At the PBE+U level, Mn4CrSbO8 (space group C2, monoclinic) shows an enthalpy of formation of -2.08 eV atom⁻¹.
According to r2SCAN, a two-dimensional crystal of ordered In0.5Ga0.5Se0.75Te0.25 (biaxial strain ε∥ = +1.5%) (remark: doubtful) has an EA of 4.13 eV.
At the Stillinger-Weber (force field) level, a sheet of MoSTe (+1.5% biaxial strain in its plane) (remark: without LO-TO splitting) shows an ω_max(Γ) of 482 1/cm.
At the PBE+D3(BJ) level, PtSeTe (space group P3m1) (at 1 GPa) shows an a of 3.910 Å, a c-axis lattice parameter of 4.845 Å, a D_calc of 10.40 g/cm3, a mean NN distance of 2.604 Å, a minimum first-shell coordination distance d_min of Se of 2.582 Å and a distance from selenium to the furthest atom in its first coordination sphere of 2.582 Å.
At the HSE06@PBE level, calcium hydride (CaH2) (space group P42/mnm, tetragonal) shows a theoretical Eg of 4.12 eV.
At the LDA level, TiSi2O6 (space group C222) (P2 order with 67% unlike pairs) shows an atomic volume of 15.4 A^3/atom.
At the PBE level, Mn3Co2Ni (space group P4/mmm, tetragonal) ((001) biaxial strain, ε = +1.6%) shows a net magnetization of 2.15 Bohr magnetons per atom.
According to PBE, FeCoMn2 (space group F-43m, cubic) has an a of 5.673 Å, a D_calc of 8.173 g/cm3, a mean NN distance of 2.457 Å, a minimum first-shell coordination distance d_min of Mn of 2.457 Å and a distance from manganese to the furthest atom in its first coordination sphere of 2.457 Å.